* ZrPd₂Zn₃ intermetallic in P6/mmm: r2SCAN volume-normalized absorption cross section of a small nanosphere in water (400–700 nm) 18 μm²/μm³, volume-normalized absorption cross section of a small nanosphere in water (700–1350 nm) 5.5 μm²/μm³
* Sc₂ZrCu₄Si₄ (scandium zirconium copper silicide) in Immm: r2SCAN mean imaginary part of the interband dielectric function from 800 to 2500 nm 24
* InAlWO6 in P-31c: r2SCAN 5s-projected electron count per In site in the occupied bands 0.5, band center ε_5s − E_VBM of occupied In states -5.09 eV, 5p-projected electron count per In site in the occupied bands 0.7, band center ε_5p − E_VBM of occupied In states -3.58 eV, 3p-projected electron count per Al site in the occupied bands 0.6, band center ε_3p − E_VBM of occupied Al states -3.78 eV
* Sr6IrAu3 in P21/c: r2SCAN 5d-projected electron count per Ir site in the occupied bands 9.0, normalized first moment of the occupied Ir 5d projected density of states about E_F -1.66 eV, 5d-projected electron count per Au site in the occupied bands 9.9, normalized first moment of the occupied Au 5d projected density of states about E_F -4.52 eV
* CsLuZnS3 in Cmcm: r²SCAN+rVV10 elastic tensor component C11 88.9 GPa, elastic tensor component C12 18.2 GPa, elastic tensor component C13 14.4 GPa, elastic tensor component C22 49.3 GPa, elastic tensor component C23 13.8 GPa, elastic tensor component C33 107 GPa
* Rh₃Be₅ intermetallic in Cmmm: r2SCAN plasma frequency ω_p 4.66 eV, Fermi-surface rms average of v_F 8.20 ×10⁵ m/s, interconnect figure of merit ρλ 19.4 ×10⁻¹⁶ Ω m², plasma frequency along the direction where it is lowest 3.78 eV, highest plasma frequency ω_p in any direction 5.99 eV, resistivity × MFP along the best axis 12.8 ×10⁻¹⁶ Ω m²
* NbV5Mn6 in Cmmm: r2SCAN local magnetic moment on Nb -0.92 μB
* MnHfTiO₆ (manganese hafnium titanium oxide) in P4₂nm: HSE06 calculated energy gap 2.5 eV
* NiPt(NH₃)₄(C₂O₄)₂·4H₂O in I222: r²SCAN+U+rVV10 Ni-site μ_spin magnitude (incl. SOC) 1.71 μB, net spin moment with SOC 2.00 μB per formula unit
* Na₂AgScF₆ (sodium silver scandium fluoride) in R3: r2SCAN effective mass of holes in the a–b plane 35 mₑ, effective mass of holes in the c direction 25 mₑ
* ZrAuGaSn intermetallic in Pmmm: r2SCAN unscreened Drude plasma frequency ħω_p 5.39 eV, minimum Drude plasma frequency over polarization directions 4.74 eV, lowest plasmon frequency 14.15 eV, fraction of incident sunlight absorbed by an opaque specimen 40 %, luminous transmittance of a 10 nm thick film 17 %, hyperbolic spectral bandwidth Δ(ħω) 0.00 eV
* Mg2PdGa in P63/mmc: r2SCAN principal EFG component V_zz at the Mg site -0.44 ×10²¹ V/m², quadrupole asymmetry parameter for magnesium 0.00, magnitude of the Mg quadrupole coupling constant 2.14 MHz, highest NQR transition frequency for Mg 0.641 MHz, principal EFG component V_zz at the Ga site 13.2 ×10²¹ V/m², quadrupole asymmetry parameter for gallium 0.00
* NbWIrPt in Pmmm: r2SCAN elastic tensor component C44 199 GPa, elastic tensor component C55 197 GPa, elastic tensor component C66 254 GPa
* Mg₅Pt₄Ag intermetallic in P4/mmm: r2SCAN L* (CIELAB colour) 86, CIELAB red-green coordinate a* 1, b* value 4, CIELAB chroma C* 4
* BaScSe₂ (barium scandium selenide) in R3̄m: r²SCAN+rVV10 dip position in the reflection spectrum 630 nm, dip reflectance 6 %
* Cs₂ZrAg₂Po₄ in C222: r²SCAN+rVV10 DOS effective mass m_d* of the conduction band 0.70 mₑ, conduction band effective density of states N_c at room temperature 1.5e+19 cm⁻³, energy separation to the next conduction band 0.48 eV, hole effective mass m_h* 0.64 mₑ, hole DOS effective mass 0.68 mₑ, N_V (300 K) 1.4e+19 cm⁻³